We ran DFT (PBE) on cubic lanthanum aluminum oxide (at 9 GPa) and found that its calculated E_gap is 3.7 eV. Experimentally, LaAlO3 (perovskite, R-3c) at ambient pressure has a band gap of 5.6 eV.

When Sb2Ga2N3As (space group Cm) is calculated with DFT (PBEsol), the calculated E_gap is 0.0 eV.

We ran LAK on TaSnTe4 (space group P3m1) and found that its calculated E_gap is 0.0 eV.

We ran HSEsol on sodium hexafluorogallate (space group Fm-3m) and found that its calculated E_gap is 7.8 eV.

We ran hybrid DFT (HSE06) on indium silver oxide (InAgO) (space group P-42m) and found that its calculated E_gap is 0.0 eV.

When cadmium zinc sulfide (Cd2ZnS3) (space group I-4m2) (+3% uniaxial strain along [100], other dimensions held) is calculated with HSE06@PBE, the calculated E_gap is 2.1 eV.

When ZrTi2SnS8 (space group C2/m) (+3% uniaxial strain along [100]) is calculated with PBE+D3(BJ), the calculated E_gap is 0.0 eV.

When WPI (space group P-6m2) (at 4 GPa) is calculated with DFT (LDA), the calculated E_gap is 0.0 eV.

When ordered Sn0.5Si4.5C (space group P3) is calculated with HSE06@PBE, the calculated E_gap is 1.2 eV.

We ran PBE+D3(BJ) on CuAuClI (space group Pmm2) and found that its calculated E_gap is 0.2 eV.

We ran HSE06@PBE on ordered Na0.5K0.5Cl (space group R-3m) and found that its calculated E_gap is 6.2 eV.

We ran r2SCAN+D3(BJ) on 14H-SiC (space group P3m1) (+1.6% uniaxial strain along [1-100], other dimensions held) and found that its calculated E_gap is 2.1 eV. Experiment gives unstrained SiC (6H) a band gap of 3.0 eV (indirect, approximate).

We ran optB88-vdW on In2Ga2P3As (space group R3m) (+3% uniaxial strain along [0001]) and found that its calculated E_gap is 0.0 eV.

We ran revPBE on cubic perovskite potassium tantalum oxide (+2.4% biaxial strain in the (111) plane) and found that its calculated E_gap is 2.1 eV. In the lab, KTaO3 (Pm-3m) shows a band gap of 3.5 eV (n-type).

When thallium aluminum selenide (TlAlSe2) (space group I4/mcm) (+2.25% biaxial strain in the (100) plane) is calculated with GW (G0W0 from PBE), the calculated E_gap is 1.2 eV.

When bismuth iron aluminum oxide (Bi2FeAlO6) (space group R3) is calculated with hybrid DFT (HSE06), the calculated E_gap is 3.2 eV.